SnLaSb2 (P4/nmm) was studied in r2SCAN+rVV10, where its DOS(E_F) (with SOC) equals 0.52 per eV per atom.
ZrBiBa2O6 (P-1) was studied in r2SCAN, where its DOS(E_F) (with SOC) equals 0.25 per eV per atom.
Within r2SCAN, Hf4O (Cmce) is found to have a DOS(E_F) (with SOC) of 0.45 per eV per atom and a cohesive energy E_c including the spin-orbit interaction of 6.56 eV/atom.
Within r2SCAN, Pt3Fe (P6_3/mmc) is found to have a DOS(E_F) (with SOC) of 0.65 per eV per atom and a cohesive energy E_c including the spin-orbit interaction of 5.24 eV/atom.